First-principles data

GaAl2B2P2N3 (space group Cm) was studied in PET-MAD-S 1.6 (machine-learned potential) (remark: doubtful: the cell and its end members may not have kept one structure), where its energy of mixing ΔE_mix (reference states: GaAl2B2N5 and GaAl2B2P5, both in space group Imm2) equals 316.6 meV/atom.